Computed values

hexagonal Eu3Y2Bi3 in P63/mcm, no. 193 by PBE+U -> largest single-site spin moment (m_max) 6.830 μB
tetragonal CuO (cupric oxide) in P42/mnm, no. 136 by revPBE -> mean density of states in a window of roughly ±0.2 eV centred on EF 0.998 states/eV per atom
trigonal MgCdHgTe3 in P3m1, no. 156 by r²SCAN+rVV10 -> B0 41 GPa
LiPdGaF6 in P-31c by PET-MAD-S 1.6 (machine-learned potential) -> average volume per atom 11.3 Å^3/atom
orthorhombic LaSi (lanthanum monosilicide) in Cmcm, no. 63 by PBEsol -> E_form -0.77 eV per atom [experiment: LaSi (Pnma): formation enthalpy = -130 kJ/mol (298 K)]
hexagonal ordered Sn0.5Ge0.5 in P63mc, no. 186 by PBEsol -> C33 116.9 GPa, C44 25.82 GPa, Voigt-Reuss-Hill Poisson ratio ν_VRH 0.250, Vickers hardness (empirical model) 4.818 GPa, speed of sound (longitudinal, polycrystalline) 4.144 km s⁻¹, polycrystalline transverse sound velocity 2.394 km s⁻¹
monoclinic Cu2Al2SSe3 in C2, no. 5 by LDA -> ρ 4.681 g/cm^3, average nearest-neighbor distance ⟨dNN⟩ 2.297 angstrom, a-axis lattice constant 12.08 angstrom, cell length b 5.429 angstrom, c lattice constant 5.438 angstrom, lattice angle β of the conventional cell 116.4 degrees
orthorhombic Cs2PbO3 in Cmc21, no. 36 by vdW-DF-cx -> average volume per atom 22.4 Å^3/atom
As5P3O12 in P1 by SevenNet-0+D3(BJ) (machine-learned potential) (remark: doubtful: it relaxed to a cell whose proportions differ from the given one's by over 8%) -> E_form -1.37 eV per atom
trigonal Rb2PtSi2 in P-3m1, no. 164 by PBE -> C44 0.68 GPa, Voigt-Reuss-Hill Poisson ratio ν_VRH 0.326
monoclinic Ge2Bi2Te5 in Cm, no. 8 by PET-MAD-S 1.6 (machine-learned potential) (remark: without LO-TO splitting) -> maximum zone-center phonon frequency (no LO-TO splitting) 166 cm-1
Fe8Pt4Sn4Si in I4/m by PBE -> E_form -0.12 eV per atom